Calculated properties

With r²SCAN, we obtain for cubic rhodium aluminide (space group Pm-3m, no. 221) (fully relaxed (110)[001] shear deformation) (remark: past the first instability in r2SCAN) a shortest Rh–Al bond length at peak stress among bonds present in the unstrained crystal of 2.43 angstrom, a longest Rh-Al distance at maximum stress among pairs that are neighbours in the undeformed lattice of 3.07 angstrom, a d_min(Rh–Rh) at peak stress (neighbor pairs of the unstrained lattice) of 2.97 angstrom, a maximum Rh-Rh distance at maximum stress among pairs that are neighbors at zero strain of 3.11 angstrom, a d_min(Al–Al) at peak stress (neighbor pairs of the unstrained lattice) of 2.97 angstrom and a maximum Al-Al distance at maximum stress among pairs that are neighbors at zero strain of 3.11 angstrom.